{"formula": "orthorhombic Ta2SiGe", "sg": "Pmm2", "case": "neutral antisite Ta on the Si sublattice, 32-atom supercell, referenced to the pure elements", "xc": "PBEsol", "formation energy [eV]": 1.19}
{"formula": "monoclinic MgAu6Zn5", "sg": "C2/m", "case": "neutral interstitial N, 24-atom supercell, referenced to the pure elements", "xc": "r²SCAN+D3(BJ)", "formation energy [eV]": 2.13}
{"formula": "rhombohedral Y3Rh2", "sg": "R-3", "case": "neutral interstitial N, 30-atom supercell, referenced to the pure elements", "xc": "PBEsol", "formation energy [eV]": -2.82}
{"formula": "orthorhombic La3Fe2Cu2Si4", "sg": "Immm", "case": "neutral interstitial B, 33-atom supercell, referenced to the pure elements", "xc": "PBEsol", "formation energy [eV]": 1.43}
{"formula": "tetragonal ScNbSi", "sg": "I4/mmm", "case": "neutral antisite Sc on the Nb sublattice, 30-atom supercell, referenced to the pure elements", "xc": "r2SCAN", "formation energy [eV]": 0.15}
{"formula": "rhombohedral RbBrCl2", "sg": "R-3m", "case": "neutral Rb vacancy defect, 48-atom supercell, referenced to the pure elements", "xc": "PBEsol", "formation energy [eV]": 4.73}
{"formula": "orthorhombic BaLaNO", "sg": "Pmc2_1", "case": "neutral N interstitial, 32-atom supercell, referenced to the pure elements", "xc": "MS0", "remark": "doubtful: it includes the strain energy of another functional's geometry", "formation energy [eV]": 0.37}
{"formula": "tetragonal La2MnPt9", "sg": "P4/mmm", "case": "neutral Pt vacancy defect (site 3 of 4), 24-atom supercell, referenced to the pure elements", "xc": "r2SCAN", "remark": "doubtful: it includes the strain energy of another functional's geometry", "formation energy [eV]": 0.91}
{"formula": "tetragonal YCrPt6", "sg": "P4/mmm", "case": "neutral antisite Y on the Pt sublattice (next to 8 Pt and 4 Y), 32-atom supercell, referenced to the pure elements", "xc": "MACE-MPA-0 (machine-learned potential)", "formation energy [eV]": 0.87}
{"formula": "cubic Ag4InBi", "sg": "F-43m", "case": "neutral antisite Ag on the In sublattice, 24-atom supercell, referenced to the pure elements", "xc": "N12", "formation energy [eV]": 0.52}
{"formula": "cubic Ba2MgSeO6", "sg": "Fm-3m", "case": "neutral O vacancy defect, 40-atom supercell, referenced to the pure elements", "xc": "r2SCAN", "formation energy [eV]": 2.46}
{"formula": "tetragonal AgHg2GaSe4", "sg": "I-42m", "case": "neutral Hg vacancy defect, 32-atom supercell, referenced to the pure elements", "xc": "PBEsol", "remark": "doubtful", "formation energy [eV]": 1.73}
{"formula": "monoclinic Sr2CaPt8Pd", "sg": "C2/m", "case": "neutral Pt vacancy defect (7-fold site), 36-atom supercell, referenced to the pure elements", "xc": "MACE-MPA-0 (machine-learned potential)", "formation energy [eV]": 1.76}
{"formula": "trigonal Mo3S5Se", "sg": "P3m1", "case": "neutral antisite Se on the S sublattice (site 1 of 5), 36-atom supercell, referenced to the pure elements", "xc": "optB88-vdW", "remark": "doubtful: it includes the strain energy of another functional's geometry", "formation energy [eV]": 0.80}
{"formula": "monoclinic Cd3ZnSSe3", "sg": "Pm", "case": "neutral Zn vacancy defect, 32-atom supercell, referenced to the pure elements", "xc": "optB88-vdW", "remark": "doubtful: it includes the strain energy of another functional's geometry", "formation energy [eV]": 3.19}
{"formula": "rhombohedral BeHg6Te7", "sg": "R3", "case": "neutral Te vacancy defect (site 1 of 3), 28-atom supercell, referenced to the pure elements", "xc": "HSE06", "remark": "doubtful: it includes the strain energy of another functional's geometry", "formation energy [eV]": 1.34}